{"compound": "Lu₃N₂", "space_group": "R3̄m", "method": "r2SCAN, from the optical spectrum", "Drude plasma frequency [eV]": 2.92}
{"compound": "Ti₄AlSiC₂", "space_group": "P6̄m2", "method": "r2SCAN, from the optical spectrum", "Drude plasma frequency [eV]": 3.63}
{"compound": "SrPd2As2", "space_group": "I4/mmm", "method": "r2SCAN, from the optical spectrum", "Drude plasma frequency [eV]": 4.85}
{"compound": "Hf₄CN₃", "space_group": "R3̄m", "method": "r2SCAN, from the optical spectrum", "Drude plasma frequency [eV]": 7.37}
{"compound": "NiBeSi", "space_group": "F4̄3m", "method": "r2SCAN, from the optical spectrum", "Drude plasma frequency [eV]": 8.75}
{"compound": "LiAuSn", "space_group": "P6₃/mmc", "method": "r2SCAN, from the optical spectrum", "Drude plasma frequency [eV]": 6.49}
{"compound": "anti-rutile dititanium nitride", "method": "r2SCAN+rVV10, from the optical spectrum", "Drude plasma frequency [eV]": 3.97}
{"compound": "BaGe3", "space_group": "P63/mmc", "method": "r2SCAN, from the optical spectrum", "Drude plasma frequency [eV]": 5.64}
{"compound": "Zr6PtSb2", "space_group": "P-62m", "method": "r2SCAN, from the optical spectrum", "Drude plasma frequency [eV]": 3.22}
{"compound": "BaCuGa3", "space_group": "I4mm", "method": "r2SCAN, from the optical spectrum", "Drude plasma frequency [eV]": 5.55}
{"compound": "CaY₂C₆", "space_group": "I4/mmm", "system": "wavelength: 532, thickness: 10", "method": "PBEsol, from the optical spectrum", "Drude plasma frequency [eV]": 5.02}
{"compound": "Au₃Cd", "space_group": "I4/mmm", "method": "r2SCAN, from the optical spectrum", "Drude plasma frequency [eV]": 7.55}
{"compound": "BaIn₂Pb₂", "space_group": "C2/m", "method": "r2SCAN, from the optical spectrum", "Drude plasma frequency [eV]": 4.68}
{"compound": "Hf2Nb3", "space_group": "I4/mmm", "method": "r2SCAN, from the optical spectrum", "Drude plasma frequency [eV]": 5.99}
{"compound": "LiSn", "space_group": "P4/mmm", "method": "r2SCAN, from the optical spectrum", "Drude plasma frequency [eV]": 8.77}
{"compound": "Y₃C₂", "space_group": "P3̄m1", "method": "r2SCAN+rVV10, from the optical spectrum", "Drude plasma frequency [eV]": 2.04}
{"compound": "PtAlO₂", "space_group": "P6₃/mmc", "method": "r2SCAN, from the optical spectrum", "Drude plasma frequency [eV]": 4.85}
{"compound": "Ba₂Zn₃I", "space_group": "R3̄m", "method": "r2SCAN+rVV10, from the optical spectrum", "Drude plasma frequency [eV]": 3.98}
{"compound": "Heusler LuPd2In", "space_group": "Fm-3m", "method": "r2SCAN, from the optical spectrum", "Drude plasma frequency [eV]": 6.31}
{"compound": "Pt₂NiGe", "space_group": "I4/mcm", "system": "wavelength: 633, thickness: 10", "method": "PBE, from the optical spectrum", "Drude plasma frequency [eV]": 1.67}
{"compound": "CaPt₂Al₂", "space_group": "I4/mmm", "method": "r2SCAN, from the optical spectrum", "Drude plasma frequency [eV]": 6.04}
{"compound": "NaCaTa₂O₆", "space_group": "Cmmm", "method": "r2SCAN+rVV10, from the optical spectrum", "Drude plasma frequency [eV]": 3.88}
{"compound": "SrBiI", "space_group": "P4/nmm", "system": "wavelength: 633, thickness: 10", "method": "PBE, from the optical spectrum", "Drude plasma frequency [eV]": 4.96}
{"compound": "SrPdN", "space_group": "P4₂/mmc", "method": "r2SCAN, from the optical spectrum", "Drude plasma frequency [eV]": 4.18}
{"compound": "NiAs-type PtSb", "space_group": "P6₃/mmc", "system": "wavelength: 633, thickness: 10", "method": "r2SCAN+rVV10, from the optical spectrum", "Drude plasma frequency [eV]": 6.54}
{"compound": "Li₂MgIn", "space_group": "F4̄3m", "method": "r2SCAN, from the optical spectrum", "Drude plasma frequency [eV]": 6.28}
{"compound": "Mg₂Pd₄SnSi", "space_group": "R3̄m", "method": "r2SCAN, from the optical spectrum", "Drude plasma frequency [eV]": 6.58}
{"compound": "Sc₄Se₄S", "space_group": "I4/m", "method": "r2SCAN, from the optical spectrum", "Drude plasma frequency [eV]": 3.66}
{"compound": "hafnium(III) iodide", "space_group": "P6₃/mcm", "method": "r2SCAN+D4, from the optical spectrum", "Drude plasma frequency [eV]": 2.30}
{"compound": "CaNiBN", "space_group": "P4/nmm", "method": "r2SCAN+rVV10, from the optical spectrum", "Drude plasma frequency [eV]": 2.38}
{"compound": "BaIr", "space_group": "P6₃/mmc", "system": "wavelength: 633, thickness: 10", "method": "r2SCAN+rVV10, from the optical spectrum", "Drude plasma frequency [eV]": 5.11}
{"compound": "LiCuSb", "space_group": "P6₃mc", "method": "r2SCAN, from the optical spectrum", "Drude plasma frequency [eV]": 5.89}